First-principles data

r²SCAN+rVV10 gives SnCdCl4 in P2/m, monoclinic a shortest Cd–Cl distance of 2.65 angstrom and a shortest Sn–Cl distance of 2.84 angstrom.
r2SCAN predicts that TmRh3C in Pm-3m has a shortest Rh–C distance of 2.06 angstrom and a shortest Tm–Rh distance of 2.91 angstrom.
r²SCAN+U gives Co4Cu3AgO12 in Im-3, cubic a shortest Cu–O distance of 1.83 angstrom, a shortest Co–O distance of 1.90 angstrom and a shortest Ag–O distance of 2.55 angstrom.
r2SCAN predicts that Sc2Ir5SnSi2 in P4/mbm has a shortest Ir–Si distance of 2.39 angstrom, a shortest Sc–Si distance of 2.69 angstrom and a shortest Ir–Sn distance of 2.76 angstrom.
r2SCAN gives CuPtSbO6 in P-31c a shortest Pt–O distance of 1.99 angstrom, a shortest Sb–O distance of 1.99 angstrom and a shortest Cu–O distance of 2.08 angstrom.
r²SCAN+rVV10 gives C10H22MgO2 in C2/c, monoclinic a shortest H–C distance of 1.09 angstrom, a shortest C–O distance of 1.44 angstrom and a shortest Mg–O distance of 2.07 angstrom.
r2SCAN predicts that Au2Cs5Po in I4/mcm, tetragonal has an Au–Au nearest-neighbor distance of 2.88 angstrom, a shortest Cs–Au distance of 3.72 angstrom and a shortest Cs–Po distance of 4.00 angstrom.
r2SCAN gives SnAu3Ba2 in Pmm2, orthorhombic a shortest Au–Sn distance of 2.73 angstrom, an Au–Au nearest-neighbor distance of 2.87 angstrom and a shortest Ba–Au distance of 3.44 angstrom.